Task: estimate the r2SCAN meta-GGA result for Sr₂InTaO₆ in I4/m.
Answer: electron effective mass 0.62 m_0

Q: What does DFT (PBE) give for SrBaTi₂O₆ in Amm2?
A: The electron effective mass is 0.75 m_0.